Simulation summary

Ta7S12 (space group C2/m) / r²SCAN+D4 / bulk modulus: 66 GPa